{"compound": "Ti₂WSn", "space_group": "Cmcm", "method": "DFT-PBEsol", "density of states N(E) averaged over approximately E_F ± 0.2 eV [states/eV per atom]": 0.409}
{"compound": "CaCuGa₆", "space_group": "P4/mmm", "system": "pressure: 5 GPa", "method": "DFT (LDA)", "density of states N(E) averaged over approximately E_F ± 0.2 eV [states/eV per atom]": 0.226}
{"compound": "Pd₆Cd", "space_group": "R3̄", "method": "mBEEF", "density of states N(E) averaged over approximately E_F ± 0.2 eV [states/eV per atom]": 0.940}
{"compound": "CuGeF6", "space_group": "R-3", "method": "DFT-PBEsol", "density of states N(E) averaged over approximately E_F ± 0.2 eV [states/eV per atom]": 0.556, "spin polarization near the Fermi level [%]": -100, "maximum spin magnetic moment on a single atom [μ_B]": 0.773}
{"compound": "BaCaTa2O6", "space_group": "P4/mmm", "system": "on the lattice of BaSrTa2O6", "method": "r2SCAN+rVV10", "density of states N(E) averaged over approximately E_F ± 0.2 eV [states/eV per atom]": 0.246}
{"compound": "Sc₅IrIn₄", "space_group": "P4/mmm", "system": "ε_biax = -1% in the (001) plane", "method": "LAK", "density of states N(E) averaged over approximately E_F ± 0.2 eV [states/eV per atom]": 0.773}
{"compound": "LuAuTe₂", "space_group": "R3̄m", "method": "r2SCAN+SOC", "density of states N(E) averaged over approximately E_F ± 0.2 eV [states/eV per atom]": 0.062}
{"compound": "LaCuO₃", "space_group": "Pm3̄m", "system": "pressure: 4 GPa", "method": "vdW-DF3-opt2", "density of states N(E) averaged over approximately E_F ± 0.2 eV [states/eV per atom]": 0.220}
{"compound": "Zr₃W₂", "space_group": "I4/mmm", "method": "LDA (VWN)", "density of states N(E) averaged over approximately E_F ± 0.2 eV [states/eV per atom]": 1.502}
{"compound": "Ag₂IrBr₆", "space_group": "R3̄", "system": "same cell size and shape as Ag₂IrCl₆", "method": "BEEF-vdW", "density of states N(E) averaged over approximately E_F ± 0.2 eV [states/eV per atom]": 0.962}
{"compound": "Sr₃Ni", "space_group": "P6₃22", "method": "optB88-vdW", "remark": "doubtful: the average over energy may be far from the value at the Fermi level itself, and can even change the other way", "density of states N(E) averaged over approximately E_F ± 0.2 eV [states/eV per atom]": 0.529}
{"compound": "ordered Ba₀.₅Ca₀.₅Rh₂In", "space_group": "P2/m", "system": "ε_biax = +3.6% in the (001) plane", "method": "DFT (LDA)", "density of states N(E) averaged over approximately E_F ± 0.2 eV [states/eV per atom]": 0.788}
{"compound": "Nb₅Ru", "space_group": "P4/mmm", "system": "biaxially strained by +2% in the (001) plane, cell otherwise fixed", "method": "DFT-PBEsol", "density of states N(E) averaged over approximately E_F ± 0.2 eV [states/eV per atom]": 0.779, "strain energy [meV/atom]": 17.68, "average in-plane stress (tensile positive) [GPa]": 8.863}
{"compound": "Zr₅Cr", "space_group": "Cmmm", "method": "WC", "density of states N(E) averaged over approximately E_F ± 0.2 eV [states/eV per atom]": 1.554, "spin polarization near the Fermi level [%]": -17.61, "maximum spin magnetic moment on a single atom [μ_B]": 2.291}
{"compound": "MoPt₃", "space_group": "Pm3̄m", "method": "HSE12s", "density of states N(E) averaged over approximately E_F ± 0.2 eV [states/eV per atom]": 0.535, "spin polarization near the Fermi level [%]": 67.70, "Voigt–Reuss–Hill shear modulus [GPa]": 106.8, "Hill-averaged Young's modulus [GPa]": 283.1, "C11 [GPa]": 357.8, "C12 [GPa]": 225.2}
{"compound": "Nb3TeSe", "space_group": "Cmcm", "method": "DFT (LDA)", "remark": "doubtful", "density of states N(E) averaged over approximately E_F ± 0.2 eV [states/eV per atom]": 0.501}
{"compound": "Ba₂SrAlO", "space_group": "P4/mmm", "method": "DFT (r2SCAN)", "density of states N(E) averaged over approximately E_F ± 0.2 eV [states/eV per atom]": 0.712, "Voigt–Reuss–Hill shear modulus [GPa]": 21.71, "Hill-averaged Young's modulus [GPa]": 54.39, "C11 [GPa]": 60.88, "C12 [GPa]": 15.20, "C13 [GPa]": 29.04}
{"compound": "Pd₃Al", "space_group": "Pm3̄m", "method": "DFT (LDA)", "density of states N(E) averaged over approximately E_F ± 0.2 eV [states/eV per atom]": 0.782, "Fermi-surface average of v_F [10⁵ m/s]": 3.612}
{"compound": "ordered Al₀.₅In₂.₅Zr₂", "space_group": "P4/mmm", "method": "DFT (r2SCAN)", "density of states N(E) averaged over approximately E_F ± 0.2 eV [states/eV per atom]": 0.540}
{"compound": "Sb2O2Te", "space_group": "I4/mmm", "method": "DFT (LDA)", "density of states N(E) averaged over approximately E_F ± 0.2 eV [states/eV per atom]": 0.094}
{"compound": "PtPdSi₂", "space_group": "R3m", "method": "DFT-PBEsol", "density of states N(E) averaged over approximately E_F ± 0.2 eV [states/eV per atom]": 0.469, "Fermi-surface average of v_F [10⁵ m/s]": 4.411, "relative energy E_rel (reference: Fm3̄m structure) [meV/atom]": -19.37}
{"compound": "SnGeCSi₅", "space_group": "P222", "system": "[001] axis strained by +3%, remaining dimensions unchanged", "method": "DFT (r2SCAN)", "density of states N(E) averaged over approximately E_F ± 0.2 eV [states/eV per atom]": 0.119, "strain energy [meV/atom]": 8.646, "tension-positive uniaxial stress [GPa]": 4.845}
{"compound": "CuPd₆Sb₂", "space_group": "P6̄2m", "method": "SG4", "remark": "doubtful", "density of states N(E) averaged over approximately E_F ± 0.2 eV [states/eV per atom]": 0.490}
{"compound": "WMoSi₃C₅", "space_group": "R3m", "system": "ε_biax = -4.5% in the (0001) plane", "method": "MN15-L", "density of states N(E) averaged over approximately E_F ± 0.2 eV [states/eV per atom]": 0.404}
{"compound": "B2 PdAl", "space_group": "Pm3̄m", "system": "biaxially strained by +1.6% in the (001) plane, cell otherwise fixed", "method": "optB88-vdW", "density of states N(E) averaged over approximately E_F ± 0.2 eV [states/eV per atom]": 0.329, "Fermi-surface average of v_F [10⁵ m/s]": 10.40, "strain energy [meV/atom]": 6.657, "average in-plane stress (tensile positive) [GPa]": 4.466}
{"compound": "Pd₂AuTe₆", "space_group": "P3̄1m", "system": "ε_biax = -2.4% in the (0001) plane", "method": "DFT-PBEsol", "remark": "doubtful", "density of states N(E) averaged over approximately E_F ± 0.2 eV [states/eV per atom]": 0.509}
{"compound": "TiCo", "space_group": "Pm3̄m", "method": "DFT (LDA)", "density of states N(E) averaged over approximately E_F ± 0.2 eV [states/eV per atom]": 1.191, "Fermi-surface average of v_F [10⁵ m/s]": 3.215, "spin polarization near the Fermi level [%]": 6.78, "maximum spin magnetic moment on a single atom [μ_B]": 0.700}
{"compound": "PtNi₂CuCo₄", "space_group": "P4mm", "method": "hybrid DFT (HSE06)", "remark": "doubtful: the cell isn't fully relaxed", "density of states N(E) averaged over approximately E_F ± 0.2 eV [states/eV per atom]": 0.378, "spin polarization near the Fermi level [%]": -43.56, "maximum spin magnetic moment on a single atom [μ_B]": 2.335}
{"compound": "CoAg₂CuSn₂", "space_group": "Immm", "method": "DFT (r2SCAN)", "remark": "not the ground state", "density of states N(E) averaged over approximately E_F ± 0.2 eV [states/eV per atom]": 0.516, "spin polarization near the Fermi level [%]": -34.86, "maximum spin magnetic moment on a single atom [μ_B]": 1.391}
{"compound": "Hf3NiP", "space_group": "Cmcm", "method": "hybrid DFT (HSE06)", "density of states N(E) averaged over approximately E_F ± 0.2 eV [states/eV per atom]": 0.301}
{"compound": "HfFeAl5", "space_group": "P4/mmm", "system": "at 2.5 GPa", "method": "DFT-PBEsol", "density of states N(E) averaged over approximately E_F ± 0.2 eV [states/eV per atom]": 0.383}
{"compound": "YCoIn₅", "space_group": "P4/mmm", "method": "DFT-PBEsol", "density of states N(E) averaged over approximately E_F ± 0.2 eV [states/eV per atom]": 0.338}